Computed values

[r2SCAN+rVV10] clean Cu(111), Al atom (bonded to 9 Cu of the surface) of the adsorbed product of the step AlMe* → Al* + Me* (earlier: AlMe3 monomer dissociates at its bond to Me, then the fragment gives Me to the face), surface coverage 1.14 nm⁻² (remark: the product may have lower forms): shortest adsorbate–surface Al–Cu distance = 2.48 Å, Al-Cu bond length to surface (max) = 2.67 Å, z coordinate relative to the highest non-hydrogen atom of the slab without adsorbate = 0.2 Å
[HISS] alpha-quartz SiO2, defect pair of a Si vacancy and a P atom occupying a Si lattice site (V_Si–P_Si), total magnetic moment 0 μB for q = -1 and 1 μB for q = -2 (remark: a lower electronic state was found; one charge is never the lowest (negative U); from an extrapolated curve; such values missed their lab check): Franck–Condon relaxation energy in charge state -2 after a vertical transition from charge state -1 = 4.61 eV
[TASK on r2SCAN geometries] cubic ZnS (F-43m) doped with In on 1.56% of the Zn sites (4.0×10²⁰ cm⁻³), periodic dopants in charge state q = 0, undoped lattice parameters from r2SCAN, w/o SOC (remark: not checked against measurements): doping-induced valence band edge shift (aligned at the host cores) = 0.004 eV, Bloch spectral weight of the VB edge = 99 %, In character of the VBM = 0.2 %, VBM spin splitting (minority − majority) = 0.009 eV, CBM shift upon doping, with host-core alignment = -0.085 eV, band-unfolding weight of the CBM state = 51 %
[HSE] hexagonal La2O3 (#164), C atom occupying an O lattice site (C_O), total magnetization (μB): 1 for q = +5, 0 for q = +4, metastable minimum for q = +5 (remark: it has rearranged away from the named sites; one charge is never the lowest (negative U); an unsure charge correction; such values missed their lab check): effective phonon energy ħΩ in charge state +5, along the +5/+4 configuration coordinate = 25 meV, Franck–Condon relaxation energy in charge state +4 after a vertical transition from charge state +5 = 1.63 eV, Huang–Rhys factor S for relaxation in charge state +4 from the geometry of charge state +5 = 46, effective phonon energy ħΩ in charge state +4, along the +5/+4 configuration coordinate = 32 meV, PL FWHM (0 K, electron capture, initial charge +5) = 0.56 eV
[TASK] interstitial C near the interface of Al2O3 on 4H-SiC(0001), 0.5 Å into the amorphous Al2O3 from interface 2, the C face, (000-1), of 4H-SiC against Al2O3, bonded to 1 C + 3 Si at charge +2, bonded to 2 Al + 1 C + 1 Si at charge -4 (remark: one site in one model; includes a wider rearrangement of the stack; involves a charge that breaks a bond of the interface's own; not converged with the cell's size; its depth differs with its charge; the same calculation in HSE06 missed its lab check): effective correlation energy U (negative for negative-U behavior), charge state 0 = 1.52 eV
[HSE] GaAs, defect pair of a Sn atom occupying a Ga lattice site and an O atom occupying an As lattice site (Sn_Ga–O_As), global-minimum configuration found for each charge state (remark: the pair may not be bound): trap level Et − Ev (0/+2) = 0.22 eV, pressure dependence of the (+2/0) level above EV, d(ET − EV)/dP = -36 meV/GPa, d[EC − ε(+2/0)]/dP = 154 meV/GPa
[detailed balance with unit sticking on rev-vdW-DF2] CH3N(CH3)CH2C(CH3)O adsorbed on Al/Cu-terminated θ-CuAl2(101) (remark: this method missed its lab check on binding energies): log10(kd/s⁻¹) for desorption at 200 °C = -1.0, log10(kd/s⁻¹) for desorption at 300 °C = 2.7, log10(kd/s⁻¹) for desorption at 400 °C = 5.2
[RPBE + transition-state theory with a kT/h prefactor] SiO2 on (001) silicon (model 2), Si dangling bond (backed by three Si, a model of the Pb1 centre) near the interface, 1.1 Å into the Si from interface 2, total charge 0, reaction: Si• + HF → Si-F + H (remark: one path at one site in one model; the released atom ends up bonded, not free; an end point may not be fully relaxed; the products have a lower arrangement; not checked against measurements): zero-point-corrected log10 of the reverse reaction rate in s⁻¹ at 125 °C = -2.3, zero-point-corrected log10 of the reverse reaction rate in s⁻¹ at 400 °C = 4.2